{"formula": "breaking of the Si-O bond in a cluster model of SiO2, SiF3-OSi(OH)3, on reaction with F⁻ in the aqueous phase", "case": "4 additional explicit water molecules, 1 M etchant, associative mechanism", "xc": "PBE0-D3(BJ)/SMD//B3LYP-D4", "remark": "this method missed its lab check", "Gibbs energy of the fourth intermediate relative to the separated reactants (adduct, 25 °C) [kJ/mol]": -10.3, "Gibbs energy of the fifth transition state relative to the separated reactants (Si-O breaks, 25 °C) [kJ/mol]": -6.2, "Gibbs energy of the product complex relative to the separated reactants (25 °C) [kJ/mol]": -37.5}